r2SCAN gives Ag6GaAl (P4/mmm, tetragonal) an unscreened Drude plasma frequency ħω_p of 7.97 eV, an unscreened plasma energy (minimum over polarisation directions) of 7.85 eV, a plasmonic figure of merit −ε′/ε″ at 633 nm of 2.5, a solar absorptance α_s (opaque) of 17 %, a visible light transmittance of a 10 nm film of 38 % and an energy width ΔE of the hyperbolic window of 0.00 eV. r2SCAN gives HfZr2NiRh2In3 (Amm2, orthorhombic) an unscreened Drude plasma frequency ħω_p of 2.62 eV, an unscreened plasma energy (minimum over polarisation directions) of 1.34 eV, an energy of the lowest-lying plasmon of 13.88 eV, a solar absorptance α_s (opaque) of 45 %, a visible light transmittance of a 10 nm film of 18 % and an energy width ΔE of the hyperbolic window of 0.08 eV. r2SCAN gives Y6GeS5 (C2/m) an unscreened Drude plasma frequency ħω_p of 5.11 eV, an unscreened plasma energy (minimum over polarisation directions) of 5.01 eV, an energy of the lowest-lying plasmon of 1.95 eV, a photon-energy span of the clear window above the plasmon of 0.00 eV, a solar absorptance α_s (opaque) of 42 % and a visible light transmittance of a 10 nm film of 69 %. r2SCAN gives VAl14 (P42/mnm, tetragonal) an unscreened Drude plasma frequency ħω_p of 4.46 eV, an unscreened plasma energy (minimum over polarisation directions) of 3.98 eV, an energy of the lowest-lying plasmon of 16.33 eV, a plasmonic figure of merit −ε′/ε″ at 633 nm of 0.60, a solar absorptance α_s (opaque) of 21 % and a visible light transmittance of a 10 nm film of 6 %. r2SCAN predicts that ScHfPt4Ga2 (P-6m2, hexagonal) has an unscreened Drude plasma frequency ħω_p of 4.66 eV, an unscreened plasma energy (minimum over polarisation directions) of 2.82 eV, an energy of the lowest-lying plasmon of 14.03 eV, a solar absorptance α_s (opaque) of 47 %, a visible light transmittance of a 10 nm film of 36 % and an energy width ΔE of the hyperbolic window of 0.00 eV. r2SCAN predicts that MgTa5C6 (C2/m, monoclinic) has an unscreened Drude plasma frequency ħω_p of 5.25 eV, an unscreened plasma energy (minimum over polarisation directions) of 4.81 eV, an energy of the lowest-lying plasmon of 22.91 eV, a solar absorptance α_s (opaque) of 45 %, a visible light transmittance of a 10 nm film of 41 % and an energy width ΔE of the hyperbolic window of 0.00 eV. r2SCAN predicts that Pr2InGe2 (P4/mbm, tetragonal) has an unscreened Drude plasma frequency ħω_p of 3.39 eV, an unscreened plasma energy (minimum over polarisation directions) of 3.00 eV, an energy of the lowest-lying plasmon of 13.95 eV, a solar absorptance α_s (opaque) of 45 %, a visible light transmittance of a 10 nm film of 20 % and an energy width ΔE of the hyperbolic window of 0.00 eV. r2SCAN gives Cu2Au2Sn (P4/mbm) an unscreened Drude plasma frequency ħω_p of 5.87 eV, an unscreened plasma energy (minimum over polarisation directions) of 5.47 eV, an energy of the lowest-lying plasmon of 12.20 eV, a plasmonic figure of merit −ε′/ε″ at 633 nm of 1.0, a solar absorptance α_s (opaque) of 26 % and a visible light transmittance of a 10 nm film of 22 %. r2SCAN gives Sc2NiAu (Fm-3m, cubic) an unscreened Drude plasma frequency ħω_p of 6.22 eV, an energy of the lowest-lying plasmon of 12.31 eV, a solar absorptance α_s (opaque) of 41 %, a visible light transmittance of a 10 nm film of 43 % and an absorptive part ε_2 of the interband dielectric function averaged from 800 to 2500 nm of 6.5. r2SCAN gives YAgGa3 (I-4m2, tetragonal) an unscreened Drude plasma frequency ħω_p of 4.35 eV, an unscreened plasma energy (minimum over polarisation directions) of 3.39 eV, an energy of the lowest-lying plasmon of 13.96 eV, a solar absorptance α_s (opaque) of 41 %, a visible light transmittance of a 10 nm film of 20 % and an energy width ΔE of the hyperbolic window of 0.00 eV. r2SCAN gives Mg8AuGa2 (Immm, orthorhombic) an unscreened Drude plasma frequency ħω_p of 5.07 eV, an unscreened plasma energy (minimum over polarisation directions) of 4.87 eV, an energy of the lowest-lying plasmon of 12.05 eV, a plasmonic figure of merit −ε′/ε″ at 633 nm of 0.46, a solar absorptance α_s (opaque) of 29 % and a visible light transmittance of a 10 nm film of 11 %. r2SCAN gives Zr5InSb3 (P63/mcm, hexagonal) an unscreened Drude plasma frequency ħω_p of 2.32 eV, an unscreened plasma energy (minimum over polarisation directions) of 2.27 eV, an energy of the lowest-lying plasmon of 16.76 eV, a plasmonic figure of merit −ε′/ε″ at 633 nm of 0.07, a solar absorptance α_s (opaque) of 44 % and a visible light transmittance of a 10 nm film of 27 %. r²SCAN+rVV10 gives Y8SiP3Te4 (R-3m, rhombohedral) an unscreened Drude plasma frequency ħω_p of 3.69 eV, an unscreened plasma energy (minimum over polarisation directions) of 2.68 eV, an energy of the lowest-lying plasmon of 1.24 eV, a photon-energy span of the clear window above the plasmon of 0.06 eV, a solar absorptance α_s (opaque) of 63 % and a visible light transmittance of a 10 nm film of 51 %. r2SCAN predicts that MgNbPt6 (P4/mmm) has an unscreened Drude plasma frequency ħω_p of 3.40 eV, an unscreened plasma energy (minimum over polarisation directions) of 3.18 eV, a solar absorptance α_s (opaque) of 39 %, a visible light transmittance of a 10 nm film of 11 %, an energy width ΔE of the hyperbolic window of 0.00 eV and an absorptive part ε_2 of the interband dielectric function averaged from 800 to 2500 nm of 39. r2SCAN gives SrNi2In9 (P6/mmm) an unscreened Drude plasma frequency ħω_p of 4.31 eV, an unscreened plasma energy (minimum over polarisation directions) of 4.25 eV, an energy of the lowest-lying plasmon of 11.61 eV, a plasmonic figure of merit −ε′/ε″ at 633 nm of 0.66, a solar absorptance α_s (opaque) of 30 % and a visible light transmittance of a 10 nm film of 18 %. r²SCAN+rVV10 gives CsRbAgCl4 (Cmcm, orthorhombic) an unscreened Drude plasma frequency ħω_p of 1.79 eV, an unscreened plasma energy (minimum over polarisation directions) of 0.28 eV, an energy of the lowest-lying plasmon of 1.61 eV, a photon-energy span of the clear window above the plasmon of 0.16 eV, a solar absorptance α_s (opaque) of 71 % and a visible light transmittance of a 10 nm film of 92 %. r2SCAN gives NiAs-type NiBi (P63/mmc) an unscreened Drude plasma frequency ħω_p of 6.42 eV, an unscreened plasma energy (minimum over polarisation directions) of 5.87 eV, an energy of the lowest-lying plasmon of 15.91 eV, a plasmonic figure of merit −ε′/ε″ at 633 nm of 0.46, a solar absorptance α_s (opaque) of 32 % and a visible light transmittance of a 10 nm film of 27 %. r2SCAN predicts that Sc4Co3In (P4/mmm, tetragonal) has an unscreened Drude plasma frequency ħω_p of 3.67 eV, an unscreened plasma energy (minimum over polarisation directions) of 2.91 eV, an energy of the lowest-lying plasmon of 13.34 eV, a solar absorptance α_s (opaque) of 50 %, a visible light transmittance of a 10 nm film of 26 % and an energy width ΔE of the hyperbolic window of 0.00 eV. r2SCAN gives Ti2Ni5Pt (Pbam) an unscreened Drude plasma frequency ħω_p of 2.36 eV, an energy of the lowest-lying plasmon of 12.01 eV, a solar absorptance α_s (opaque) of 36 %, a visible light transmittance of a 10 nm film of 8 %, an energy width ΔE of the hyperbolic window of 0.00 eV and an absorptive part ε_2 of the interband dielectric function averaged from 800 to 2500 nm of 29. r2SCAN gives SrYIn (P4/nmm) an unscreened Drude plasma frequency ħω_p of 1.76 eV, an unscreened plasma energy (minimum over polarisation directions) of 1.63 eV, an energy of the lowest-lying plasmon of 10.67 eV, a solar absorptance α_s (opaque) of 53 %, a visible light transmittance of a 10 nm film of 33 % and an energy width ΔE of the hyperbolic window of 0.00 eV. r2SCAN gives Ca3Ag8Al (R3m) an unscreened Drude plasma frequency ħω_p of 3.87 eV, an unscreened plasma energy (minimum over polarisation directions) of 3.50 eV, an energy of the lowest-lying plasmon of 9.22 eV, a plasmonic figure of merit −ε′/ε″ at 633 nm of 1.4, a solar absorptance α_s (opaque) of 25 % and a visible light transmittance of a 10 nm film of 40 %. r2SCAN predicts that CrCo5P (P4/mmm, tetragonal) has an unscreened Drude plasma frequency ħω_p of 3.35 eV, an unscreened plasma energy (minimum over polarisation directions) of 3.01 eV, an energy of the lowest-lying plasmon of 18.89 eV, a plasmonic figure of merit −ε′/ε″ at 633 nm of 0.08, a solar absorptance α_s (opaque) of 36 % and a visible light transmittance of a 10 nm film of 13 %. r2SCAN predicts that MnFeNi6 (P4/mmm, tetragonal) has an unscreened Drude plasma frequency ħω_p of 6.09 eV, an energy of the lowest-lying plasmon of 11.49 eV, a plasmonic figure of merit −ε′/ε″ at 633 nm of 0.26, a solar absorptance α_s (opaque) of 35 %, a visible light transmittance of a 10 nm film of 15 % and an energy width ΔE of the hyperbolic window of 0.00 eV. r2SCAN gives CaY2Ni4Ga2 (C2/m, monoclinic) an unscreened Drude plasma frequency ħω_p of 3.40 eV, an unscreened plasma energy (minimum over polarisation directions) of 2.39 eV, an energy of the lowest-lying plasmon of 13.40 eV, a plasmonic figure of merit −ε′/ε″ at 633 nm of 0.22, a solar absorptance α_s (opaque) of 40 % and a visible light transmittance of a 10 nm film of 31 %. r2SCAN gives Ca2Mg2GeSi (P-6m2, hexagonal) an unscreened Drude plasma frequency ħω_p of 2.01 eV, an unscreened plasma energy (minimum over polarisation directions) of 1.92 eV, an energy of the lowest-lying plasmon of 12.90 eV, an interband absorption edge of 0.57 eV, a solar absorptance α_s (opaque) of 51 % and a visible light transmittance of a 10 nm film of 16 %. r2SCAN predicts that HfNbNi6 (P-6m2, hexagonal) has an unscreened Drude plasma frequency ħω_p of 2.94 eV, an unscreened plasma energy (minimum over polarisation directions) of 2.62 eV, an energy of the lowest-lying plasmon of 10.60 eV, a solar absorptance α_s (opaque) of 40 %, a visible light transmittance of a 10 nm film of 10 % and an energy width ΔE of the hyperbolic window of 0.00 eV. r2SCAN predicts that Zn2Ga2Sn (I4/mmm) has an unscreened Drude plasma frequency ħω_p of 8.80 eV, an unscreened plasma energy (minimum over polarisation directions) of 6.80 eV, an energy of the lowest-lying plasmon of 13.27 eV, a plasmonic figure of merit −ε′/ε″ at 633 nm of 1.3, a solar absorptance α_s (opaque) of 15 % and a visible light transmittance of a 10 nm film of 9 %. r2SCAN predicts that V4Ni5Rh4 (I4/m, tetragonal) has an unscreened Drude plasma frequency ħω_p of 2.33 eV, an unscreened plasma energy (minimum over polarisation directions) of 2.07 eV, an energy of the lowest-lying plasmon of 11.04 eV, a solar absorptance α_s (opaque) of 33 %, a visible light transmittance of a 10 nm film of 8 % and an energy width ΔE of the hyperbolic window of 0.00 eV. r2SCAN predicts that La2Pt4AgGe3 (P-4m2) has an unscreened Drude plasma frequency ħω_p of 4.21 eV, an unscreened plasma energy (minimum over polarisation directions) of 3.10 eV, an energy of the lowest-lying plasmon of 13.16 eV, a solar absorptance α_s (opaque) of 45 %, a visible light transmittance of a 10 nm film of 33 % and an energy width ΔE of the hyperbolic window of 0.00 eV. r2SCAN predicts that Mg4TaNb3N8 (R-3m) has an unscreened Drude plasma frequency ħω_p of 5.02 eV, an unscreened plasma energy (minimum over polarisation directions) of 2.61 eV, an energy of the lowest-lying plasmon of 1.94 eV, a photon-energy span of the clear window above the plasmon of 0.23 eV, a solar absorptance α_s (opaque) of 51 % and a visible light transmittance of a 10 nm film of 79 %. r2SCAN predicts that SrPdCuAl (R3m, rhombohedral) has an unscreened Drude plasma frequency ħω_p of 6.00 eV, an unscreened plasma energy (minimum over polarisation directions) of 3.02 eV, an energy of the lowest-lying plasmon of 7.07 eV, a plasmonic figure of merit −ε′/ε″ at 633 nm of 1.5, a solar absorptance α_s (opaque) of 31 % and a visible light transmittance of a 10 nm film of 58 %. r2SCAN predicts that YAu3 (P63/mmc, hexagonal) has an unscreened Drude plasma frequency ħω_p of 5.48 eV, an unscreened plasma energy (minimum over polarisation directions) of 5.18 eV, an energy of the lowest-lying plasmon of 11.75 eV, a plasmonic figure of merit −ε′/ε″ at 633 nm of 1.3, a solar absorptance α_s (opaque) of 31 % and a visible light transmittance of a 10 nm film of 42 %.